Simulation summary

According to r²SCAN+rVV10, a freestanding (111)-oriented Hf₀.₅Zr₀.₅O₂ thin film 5 cation layers thick, cut from the ferroelectric orthorhombic Pca2_1 phase (slab with 4 additional O per side in a 45 Å² cell forming surface peroxide, c as the polar axis, Hf planes alternating with Zr planes) (remark: not checked against measurements) has a bulk-normalized polar displacement at the slab center (component along the bulk polarization) of 74 %, an in-plane polar displacement of cations relative to anions at the film centre (magnitude) of 0.217 Å and a polar displacement Δz (cation minus anion) in the central layers of the slab, toward the positive surface of 0.061 Å.